Calculated properties

Crystal, Space group, Case, Method, Remark, Result
Ga3AlP3As, R3m, "(11-20) surface, 3.9 Å film", DFT-PBEsol, -, avg. NN distance r_NN 2.305 Å; distance between the top and bottom atomic planes of the slab 2.626 Å; closest atom–atom distance 2.283 Å
Mo3WS3Se5, "P3m1, no. 156", -, PBE+D3(BJ), -, lattice parameter a 3.229 Å; cell parameter along the c axis 25.00 Å
titanium monosilicide (010) surface, "Cmmm, no. 65", 12.6 Å thin film, DFT-PBE, -, vacuum work function 3.58 eV
Sn3Zr3N8, "R-3m, no. 166", "C_N center (next to 3 Sn and 1 Zr), 1/16 substitution", DFT-PBE, -, ΔE_sub 3.19 eV
Ta6C2N, "P312, no. 149", -, DFT-PBEsol, -, longitudinal wave speed c_L in a polycrystal 5.660 km/s; v_t (polycrystal) 3.138 km/s; Debye temperature from elastic wave velocities 438.0 K
CuSe2, Pnnm, "(100) surface, 7.6 Å film", revPBE, -, density of states within about 0.2 eV of the Fermi energy 0.634 states/eV per atom
NbTa3N4, "C2, no. 5", -, DFT-PBEsol, -, volume 10.7 Å^3/atom
1T-TaS2, P-3m1, "sheet, 4 layers", PBE+D3(BJ), -, density of states within about 0.2 eV of the Fermi energy 0.483 states/eV per atom
NbNiO4 (001) surface, "P2/c, no. 13", 7.5 Å thin film, DFT-PBEsol, -, net magnetic moment μ 0.17 Bohr magnetons per atom
germanium, "P43212, no. 96", -, HSE06@PBE, -, calculated widest band gap in the vicinity of the Fermi level 0.824 eV; calculated HOMO-LUMO gap 0.824 eV
TaHfN2 (11-20) surface, "P-6m2, no. 187", 9.0 Å thin film, DFT (r2SCAN), -, vacuum work function 4.25 eV
SiC, P3m1, "P substituting for C (site 1 of 5), 1 in 20", hybrid DFT (HSE06), doubtful, total magnetization of the cell 0.500 Bohr magnetons; largest local magnetic moment (spin contribution) 0.007 Bohr magnetons
zinc manganite, "I41/amd, no. 141", "Li_i (q = 0) center, supercell of 28 atoms", r2SCAN0, not the ground state, total magnetization of the cell 33 Bohr magnetons; largest local magnetic moment (spin contribution) 4.299 Bohr magnetons
Ge3Si11, "Imm2, no. 44", -, GFN1-xTB (tight binding), -, K_0 82 GPa
Ni4MoTi, "C2/m, no. 12", -, PET-OMat-S (machine-learned potential), without LO-TO splitting, highest phonon wavenumber at q = 0 (without LO–TO splitting) 274 cm^-1
Ag4ScMg3, "Im-3m, no. 229", -, PET-MAD-S 1.6 (machine-learned potential), -, Voigt–Reuss–Hill shear modulus 29.76 GPa; Young's modulus E in the Hill approximation 78.20 GPa; frequency of the highest optical mode at Γ in the computed cell 249.1 cm^-1; energy relative to the composition-weighted average of ScAg and MgAg in their Pm-3m forms 33.49 meV atom⁻¹; Poisson's ratio (Hill) 0.314; longitudinal wave speed c_L in a polycrystal 4.239 km/s